{"compound": "SiO2 on (110) silicon (model 2)", "system": "Si dangling bond (backed by three Si, a centre of the Pb family) (charge -1; 1.8 Å into the Si from the interface; nearest its centre are Si at 0.0 Å, Si at 2.3 Å and Si at 2.3 Å) in a stack", "method": "PBEsol on HSE06 geometries", "remark": "atoms' shifts narrowly missed their lab check; one small model of the interface", "Si 2p ΔBE due to the defect (initial state, single atom, r = 0.0 Å from the defect centre) [eV]": -0.98, "mean defect-induced chemical shift of the silicon 2p binding energy (initial state, 2 atoms at 2.3 Å from the defect centre) [eV]": -0.49, "Si 2p ΔBE due to the defect (initial state, single atom, r = 2.4 Å from the defect centre) [eV]": -0.43, "Si 2p ΔBE due to the defect (initial state, single atom, r = 3.2 Å from the defect centre) [eV]": -0.43, "O 1s ΔBE due to the defect (initial state, single atom, r = 3.3 Å from the defect centre) [eV]": -0.50, "O 1s ΔBE due to the defect (initial state, single atom, r = 3.4 Å from the defect centre) [eV]": -0.34}